Computed values

rev-vdW-DF2 gives MnSe5F (P1) a ρ of 4.701 g/cc, a mean nearest-neighbour (NN) spacing of 2.318 Å, an a-axis lattice constant of 4.238 Å, a unit cell dimension b of 5.064 Å, a lattice parameter c of 8.469 Å and an average distance from the Se site to its first coordination shell of 2.399 Å.
HSE06 hybrid DFT gives PbSbSe2I (C2/m) a ρ of 6.125 g/cc, a mean nearest-neighbour (NN) spacing of 2.851 Å, an a-axis lattice constant of 14.51 Å, a unit cell dimension b of 4.194 Å, a lattice parameter c of 10.95 Å and a β (conventional cell) of 92.66 deg.
r2SCAN meta-GGA gives Cd3MgO (Pm-3m) a ρ of 6.268 g/cc, a mean nearest-neighbour (NN) spacing of 2.513 Å, an a-axis lattice constant of 4.642 Å and an average Cd-site bond length (2 nearest neighbors) of 2.321 Å.
HSE06 hybrid DFT gives MgSc2O4 (Cmce) a ρ of 3.675 g/cc, a mean nearest-neighbour (NN) spacing of 1.980 Å, an a-axis lattice constant of 5.500 Å, a unit cell dimension b of 11.06 Å, a lattice parameter c of 5.292 Å and an average Sc-site bond length (8 nearest neighbors) of 2.513 Å.
r²SCAN+rVV10 gives WSnTe4 (Cm) a ρ of 8.205 g/cc, a mean nearest-neighbour (NN) spacing of 2.819 Å, an a-axis lattice constant of 13.94 Å, a unit cell dimension b of 3.645 Å, a lattice parameter c of 6.571 Å and a β (conventional cell) of 99.67 deg.
r2SCAN meta-GGA gives Cd4SnS2Se3 (R-3m) a ρ of 6.348 g/cc, a mean nearest-neighbour (NN) spacing of 2.807 Å, an a-axis lattice constant of 4.005 Å, a lattice parameter c of 49.12 Å and an average Cd-site bond length (6 nearest neighbors) of 2.807 Å.
r2SCAN meta-GGA gives BaRhSi (P213) a ρ of 6.085 g/cc, a mean nearest-neighbour (NN) spacing of 2.574 Å, an a-axis lattice constant of 6.641 Å and an average Rh-site bond length (3 nearest neighbors) of 2.375 Å.
DFT (PBEsol) predicts that HgSbP (R3m) has a ρ of 7.922 g/cc, a mean nearest-neighbour (NN) spacing of 2.765 Å, an a-axis lattice constant of 3.751 Å, a lattice parameter c of 18.23 Å and an average Sb-site bond length (3 nearest neighbors) of 2.616 Å.